DFT results

| Crystal | Space group | Case | Functional | net spin magnetisation per cell [Bohr magnetons] | Maximum site-projected spin moment [Bohr magnetons] |
|---|---|---|---|---|---|
| BiSc2LiO6 | R3, rhombohedral | neutral scandium monovacancy (site 2 of 2), supercell size: 40 atoms | r2SCAN | 3 | 0.661 |
| AlIn6ScN8 | C2/m, monoclinic | neutral indium monovacancy (site 1 of 3), supercell size: 32 atoms | r2SCAN | 2.979 | 0.411 |